DFT results

Ag1 O2 Y1 in R-3m
functional: r2SCAN
magnetic moment per atom: 0.00 μ_B/atom

Ga1 O3 Pr1 in Imma
functional: r2SCAN
remark: 4f moments left out
magnetic moment per atom: 0.00 μ_B/atom

Gd2ScO4Cl in I4mm
functional: r2SCAN
magnetic moment per atom: 0.00 μ_B/atom

Bi2MoO6 in Aea2
functional: r2SCAN
magnetic moment per atom: 0.00 μ_B/atom

Cs1 H1 Mo1 O4 in P21/c
functional: HSE06
magnetic moment per atom: 0.00 μ_B/atom

Au1 Na6 O12 Sc5 in C2/m
functional: r2SCAN
magnetic moment per atom: 0.00 μ_B/atom

Al6 Sm1 Sr1 in P-6m2
functional: r2SCAN
remark: 4f moments left out
magnetic moment per atom: 0.00 μ_B/atom

B4 Rh5 Sr2 in Fmmm
functional: r2SCAN
magnetic moment per atom: 0.00 μ_B/atom

Bi1 Cl3 in P-1
functional: HSE06+D3
magnetic moment per atom: 0.00 μ_B/atom

B1 N1 in P-6m2
functional: HSE06+D3
magnetic moment per atom: 0.00 μ_B/atom

ThSb in Fm-3m
functional: r2SCAN
magnetic moment per atom: 0.00 μ_B/atom

In2TiO5 in Pnma
functional: r2SCANh
magnetic moment per atom: 0.00 μ_B/atom